{"compound": "Ruddlesden-Popper SrLa2Al2O7", "space_group": "I4/mmm, No. 139", "method": "r²SCAN", "theoretical density [g/cm³]": 6.09, "energy relative to the most stable decomposition products [meV per atom]": 5, "atomisation energy per atom [eV/atom]": 6.57}
{"compound": "Hf12O23", "space_group": "Cm, No. 8", "method": "r²SCAN", "theoretical density [g/cm³]": 8.30, "energy relative to the most stable decomposition products [meV per atom]": 71, "atomisation energy per atom [eV/atom]": 7.73}
{"compound": "LiGdHg16Be2Se20", "space_group": "P-4, No. 81", "method": "HSEsol", "theoretical density [g/cm³]": 7.69, "energy relative to the most stable decomposition products [meV per atom]": 48}
{"compound": "V5Si16", "space_group": "C2, No. 5", "method": "r²SCAN", "theoretical density [g/cm³]": 3.83, "atomisation energy per atom [eV/atom]": 4.78, "N(EF) [per eV per atom]": 0.322}
{"compound": "antiperovskite Ni3GaN", "method": "HSE06", "theoretical density [g/cm³]": 8.26, "energy relative to the most stable decomposition products [meV per atom]": 45}
{"compound": "VWSb", "space_group": "I4/mmm, No. 139", "method": "r²SCAN", "theoretical density [g/cm³]": 10.08, "atomisation energy per atom [eV/atom]": 5.10, "N(EF) [per eV per atom]": 0.403}
{"compound": "Sr5Cu6O8", "space_group": "Im-3m, No. 229", "method": "r²SCAN", "theoretical density [g/cm³]": 5.66, "energy relative to the most stable decomposition products [meV per atom]": 107, "atomisation energy per atom [eV/atom]": 4.66}
{"compound": "Zr3Re2OsSi2B", "space_group": "Amm2, No. 38", "method": "r²SCAN", "theoretical density [g/cm³]": 11.05, "energy relative to the most stable decomposition products [meV per atom]": 43, "atomisation energy per atom [eV/atom]": 6.98, "N(EF) [per eV per atom]": 0.31}
{"compound": "LaY3Hf2Ta2N10", "space_group": "Pm", "method": "r²SCAN", "theoretical density [g/cm³]": 8.81, "energy relative to the most stable decomposition products [meV per atom]": 38, "atomisation energy per atom [eV/atom]": 6.86}
{"compound": "LiGdMg14Se16", "space_group": "I4/mmm, No. 139", "method": "r²SCAN", "theoretical density [g/cm³]": 4.38, "energy relative to the most stable decomposition products [meV per atom]": 166}
{"compound": "kotulskite (PdTe)", "method": "r²SCAN", "theoretical density [g/cm³]": 8.94, "atomisation energy per atom [eV/atom]": 3.54, "N(EF) [per eV per atom]": 0.54, "experiment": "density = 9.18 g/cm³ (kotulskite, nickeline type), cohesive energy = 626 kJ/mol (heats of formation)"}
{"compound": "KTaO2", "space_group": "P63/mmc", "method": "r²SCAN", "theoretical density [g/cm³]": 8.35, "energy relative to the most stable decomposition products [meV per atom]": 153, "atomisation energy per atom [eV/atom]": 5.92}
{"compound": "LiMgCoO3", "space_group": "C2/m", "method": "r2SCAN+rVV10", "theoretical density [g/cm³]": 4.63, "energy relative to the most stable decomposition products [meV per atom]": 26, "atomisation energy per atom [eV/atom]": 5.00}
{"compound": "Cd2Al4S7", "space_group": "Fmm2, No. 42", "method": "r2SCAN+rVV10", "theoretical density [g/cm³]": 3.17, "energy relative to the most stable decomposition products [meV per atom]": 32, "atomisation energy per atom [eV/atom]": 4.09}
{"compound": "SrRuO4", "space_group": "P-6, No. 174", "method": "r²SCAN", "theoretical density [g/cm³]": 4.22, "energy relative to the most stable decomposition products [meV per atom]": 54, "atomisation energy per atom [eV/atom]": 5.00}
{"compound": "KTaSe2", "space_group": "P63/mmc", "method": "r2SCAN+rVV10", "theoretical density [g/cm³]": 7.04, "atomisation energy per atom [eV/atom]": 4.77}